orthorhombic Ge2H6O2S [Cmcm] ([010] axis strained uniaxially by -2.25%) was studied in TPSS (remark: doubtful), where its hole mass (harmonic mean over directions) equals 1.604 m_e.

Within LDA, ScInS2 [P63/mmc] (+1% biaxial strain in the (10-10) plane, other dimensions held) is found to have a hole mass (harmonic mean over directions) of 0.294 m_e.

hexagonal Co3Pt [P-6m2] was studied in PBEsol, where its net moment equals 1.34 μB per atom.

Within r2SCAN, Ti3TaNb2GeSi2 [Imm2] is found to have a volume of 16.0 Å³ per atom.

Within HSE06, tetragonal Pd2PtSc [P4/mmm] is found to have an elastic Debye temperature of 331.7 K.

rhombohedral Ge4PSc8 [R-3m] (5 GPa) was studied in PBEsol (remark: doubtful: the average over energy may be far from the value at the Fermi level itself, and can even change the other way), where its density of states within about 0.4 eV of the Fermi level equals 0.850 states/eV per atom.

Within r2SCAN, orthorhombic Fe2NiPd3Pt2 [Pmm2] is found to have a density of 13.11 g/cm³, a mean distance to the nearest neighbour of 2.613 Å, a lattice constant a of 2.707 Å, a lattice constant b of 5.397 Å, a lattice constant c of 7.629 Å and a mean distance from the Pd site to its 13 nearest neighbours of 2.781 Å.

monoclinic K2O6TiZr [Cm] ([100] axis strained uniaxially by +0.8%) was studied in r2SCAN (remark: doubtful), where its hole mass (harmonic mean over directions) equals 4.693 m_e.

Ta3WTi2C6 [P-3m1] (-0.5% uniaxial strain along [11-20]) was studied in r2SCAN+rVV10, where its density of states within about 0.4 eV of the Fermi level equals 0.312 states/eV per atom, its energy relative to the unstrained cell equals 0.402 meV/atom and its uniaxial stress, positive in tension equals -2.610 GPa.

orthorhombic AuGeRhS4 [Imma] was studied in SCAN+rVV10, where its calculated band gap equals 0.72 eV.

orthorhombic AsP3Pd2Sr [Imm2] (ε_biax = +0.8% in the (010) plane) was studied in HSE06, where its energy relative to the unstrained cell equals 1.589 meV/atom and its mean in-plane stress, positive in tension equals 1.545 GPa.

trigonal Co4Fe2MnPt2 [P3m1] (ε_biax = +2% in the (0001) plane) was studied in PBEsol, where its strain normal to the (0001) plane equals -1.344 %.

Within HSE12s, a 2D sheet of Cl2Mg (-0.5% in-plane biaxial strain) is found to have a mean electron mass of 0.41 electron masses.

Within PET-OMat-S (machine-learned potential), tetragonal Ag4Cu4Ni [I4/mmm] is found to have a shear modulus (Hill average) of 30.46 GPa, a Young's modulus (Hill average) of 84.10 GPa, an elastic constant C11 of 152.0 GPa, an elastic constant C12 of 86.10 GPa, an elastic constant C13 of 112.1 GPa and an elastic constant C33 of 130.1 GPa.

Within PBEsol, hexagonal Au5Cu [P-62m] is found to have a volume of 16.5 Å³ per atom.

CsSnI2Br perovskite [P4/mmm] was studied in r2SCAN+rVV10, where its hole mass (harmonic mean over directions) equals 0.046 m_e.